DFT (PBEsol) run on interstitially dissolved oxygen at the asymmetric 64° boundary between (8 -9 1 12) and (3 2 -5 -18) facing planes in hcp ruthenium, MLIP stability rank 82/159 (rank 1 most stable), solute coverage 0.8 atoms/nm² (remark: not checked against measurements) finished: energy of segregation from the most favorable bulk Ru site (negative for exothermic segregation) = -1.13 eV
r2SCAN meta-GGA run on H diffusion along the coincidence interface of Ru(0001) with Ti-terminated TiN(111), commensurate 16:13 interface supercell, rotated 13.9°, TiN strained 0.3%/0.3% (remark: this method missed its lab check; an idealized interface) finished: segregation energy, E_seg, with respect to the most stable bulk site in Ru (negative for attraction) = -0.52 eV